crystal	symmetry	method	energy width of the hyperbolic regime [eV]	CIE 1976 a,b chroma	lightness index L*	CIE a*	color coordinate b*	minimum principal-axis plasma energy ħω_p,min [eV]
BaGe3	P63/mmc	r2SCAN+rVV10	1.43	1	78	-1	-1	2.64